DFT results

1. Ta2Nb5Pt in I4/mmm: r²SCAN real part of the relative permittivity at 633 nm -11, imaginary part of the relative permittivity at 633 nm 29
2. BaNiGa in C2/m: r²SCAN+rVV10 real part of the relative permittivity at 633 nm -3.0, imaginary part of the relative permittivity at 633 nm 13
3. Sr2Ir4Ge3As in P-4m2: r²SCAN real part of the relative permittivity at 633 nm -5.4, imaginary part of the relative permittivity at 633 nm 16
4. Ti2CrNi in P4/mmm: r²SCAN real part of the relative permittivity at 633 nm 3.5, imaginary part of the relative permittivity at 633 nm 19